Simulation summary

| formula | symmetry | method | theoretical Eg (incl. any SOC shift) − STH level depth [eV] |
|---|---|---|---|
| triclinic (NH4)3NaSn4F12 | P1 | derived from HSE06, and from the study of self-trapping (r2SCAN+rVV10, with the carrier's self-interaction removed), with any spin-orbit correction | 1.69 |
| MgS2O3 | Pnma | derived from HSE06, and from the study of self-trapping (r2SCAN, with the carrier's self-interaction removed), with any spin-orbit correction | 3.14 |